First-principles data

YAlIn2N4 in R-3m by PBEsol (remark: doubtful: the cell and its end members may not have kept one structure) -> energy of mixing from YIn3N4 and YAl3N4 in the R-3m structure 73.19 meV/atom